Computed values

HfSSe, two-dimensional (2D) nanosheet; HSE06 (remark: doubtful); conduction band minimum below the vacuum level: 4.7 eV
ordered InP₀.₅Sb₀.₅ (P-4m2), shear strain of +2.4% between the [100] and [001] directions; PET-OMat-S (machine-learned potential); lowest zone-center optical phonon frequency (negative if imaginary): 50.15 cm^-1